{"formula": "lone C ad-atom directly on GaAs(110), with no layer in between", "xc": "rev-vdW-DF2", "remark": "the same calculation in r2SCAN+rVV10 missed its lab check on barriers; the adatom is metastable, as it's lower once it enters or rearranges the surface; it may sink or react before it hops; assumes that the spin changes freely along the path", "lowest hopping diffusion barrier [eV]": 0.923, "ΔE_hop, second easiest direction [eV]": 2.243}
{"formula": "Cl on O's site in amorphous InGaZnO4 of low density (4.75 g/cm³)", "case": "at an O site originally bonded to Ga at 1.82 Å, In at 2.06 Å, In at 2.11 Å", "xc": "DFT (r2SCAN)", "remark": "a learned potential made the glass; not checked against measurements; one site in one model; a lower form of another sort isn't counted", "Fermi level, counted upwards from the conduction band minimum, at which the ion takes two electrons and parts into a neutral O vacancy and a distant ion (charge +1) [eV]": -0.19}
{"formula": "F on O's site in amorphous Ga-Zn oxide (Ga:Zn = 1:2)", "case": "at an O site originally bonded to Ga at 1.85 Å, Zn at 2.01 Å, Zn at 2.01 Å, Zn at 2.10 Å, Fermi level at the conduction band minimum, against ½F2 and ½O2", "xc": "DD-PBE0", "remark": "a learned potential made the glass; not checked against measurements; one site in one model; may include the glass's own relaxation", "defect formation energy, q = +1 [eV]": 0.45, "defect formation energy, q = -1 [eV]": -0.57}
{"formula": "initially bare monoclinic HfO2(-111), then modified (O replaced by S: 0.8 per nm²)", "case": "recoil ejection of S from the surface, kick along the outward normal to the S atom, which has 3 S-Hf bonds to the surface and is outermost, 1.31 nm² cell at 0 K, one trajectory after a recoil of 8.819 eV", "xc": "r2SCAN molecular dynamics", "net upward shift of the sulfur atom 7.54 fs into the trajectory [Å]": 0.54, "net upward shift of the sulfur atom 15.91 fs into the trajectory [Å]": 1.07, "net upward shift of the sulfur atom 24.18 fs into the trajectory [Å]": 1.51, "net upward shift of the sulfur atom 36.7 fs into the trajectory [Å]": 2.04, "net upward shift of the sulfur atom 52.91 fs into the trajectory [Å]": 2.56, "net upward shift of the sulfur atom 70.91 fs into the trajectory [Å]": 3.06}
{"formula": "cubic Ga₇AlAs₈", "sg": "F4̄3m", "case": "H in an interstitial position (Hᵢ), chemically ordered alloy", "xc": "DFT (r2SCAN)", "nearest-neighbour H–As distance, charge state +1 [Å]": 1.51, "nearest-neighbour H–Al distance, charge state -1 [Å]": 1.65}
{"formula": "structurally reorganized variant of NH₂- and NH-bearing amorphous Si₃N₄", "case": "one impact of a neutral 5 eV O atom, incidence: normal, impact parameters: 1.12 Å (N, 4.2 Å deep) and 0.41 Å (Si, 5.2 Å deep), slab temperature: 0 K, depth origin: topmost host atom, positive downward", "xc": "r2SCAN molecular dynamics", "remark": "one trajectory, not a mean; a learned potential made the glass", "projectile depth after 1.2 fs [Å]": -0.89, "projectile depth after 9.2 fs [Å]": -0.26, "projectile depth after 17.2 fs [Å]": 0.37, "projectile depth after 25.2 fs [Å]": 1.00, "projectile depth after 33.1 fs [Å]": 1.63, "projectile depth after 41 fs [Å]": 2.26}
{"formula": "4H-SiC", "case": "Si–O defect pair (Si_C–O_C), 4H polytype, charge +1, spin 1/2, on the hexagonal site of C and the quasi-cubic site of C, about Cs symmetry, nucleus: Si with 4 Si at 2.15 to 2.20 Å, part of the defect, 3.12 Å from the atom with the most spin", "xc": "DD-PBE0 on HSE06 geometries", "remark": "this charge is never the stable one; the isotropic part lacks core polarization", "²⁹Si a_iso [MHz]": 3.66, "axial spin-dipolar term b of the ²⁹Si A-tensor (A∥ = a_iso + 2b) [MHz]": -0.55}
{"formula": "germanium dangling bond back-bonded to three oxygen atoms near the interface of GeO₂ with Ge(111)", "case": "5.9 Å into the amorphous GeO₂ from interface 2, EF at the VBM of Ge, vs. H₂ molecules", "xc": "hybrid DFT (HSE06)", "remark": "one site in one model; not checked against measurements", "formation energy of the defect in charge state 0 relative to the same site passivated by hydrogen [eV]": 1.35, "formation energy of the defect in charge state -1 relative to the same site passivated by hydrogen [eV]": 1.85}
{"formula": "amorphous SiO₂ with 4.1 OH groups/nm²", "case": "Ge atom (in GeI2; bonded to 2 I, and to 2 O of the surface) of the adsorbed product of the step O-H* + O-GeI3* → (O)2GeI2* + HI (earlier: GeI4 binds at O-H and loses I as HI), θ = 0.69 nm⁻²", "xc": "PBEsol ΔSCF on r2SCAN+rVV10 geometries", "remark": "not checked against measurements; one small patch, and a learned potential made the glass; the surface is metastable, as it has a lower form; a 3p hole stands in for the 3d one; the product may have lower forms", "Ge 3d5/2 XPS peak shift in binding energy, referenced to Ge with 4 bonded I neighbours in GeI₄ vapour [eV]": 0.18}
{"formula": "an O vacancy near the interface of Al2O3 on Si(001)", "case": "0.5 Å into the amorphous Al2O3 from interface 2, the lower (001) face of Si against Al2O3, at a site bonded to 1 Al + 1 Si", "xc": "hybrid DFT (HSE06)", "remark": "one site in one model; this method missed its lab check", "isotropic HFCC (29Si) of the atom with the largest spin population, charge state +1 [MHz]": -422.5}
{"formula": "Pca2_1 Hf₀.₅Zr₀.₅O₂:(Gd,Ti) with 6.25% Gd and 3.12% Ti on the cation sublattice and 1.56% charge-compensating V_O on the O sublattice", "case": "σ = 0, single SQS configuration, Zr₁₅Hf₁₄Gd₂TiO₆₃", "xc": "DFT (r2SCAN)", "mean static dielectric constant at fixed strain": 25.9, "long-axis (a) static dielectric constant, strain-clamped": 21.2, "strain-clamped static dielectric constant εbb": 26.6, "static dielectric constant along the polar c axis at fixed strain": 30.1}
{"formula": "wurtzite AlN(0001) film sandwiched between Ti-terminated TiN(111) electrodes under short-circuit conditions", "case": "8 cation planes thick, rock-salt TiN strained to fit the film, abrupt single-domain model, with 1 N added for each outermost cation at its top interface, polarized toward the top interface", "xc": "r2SCAN+rVV10", "remark": "not checked against measurements; includes any change in the interface's reconstruction", "energy relative to the stoichiometric interface (N₂ reference at 0 K, uncorrected) [eV per N added]": -3.03}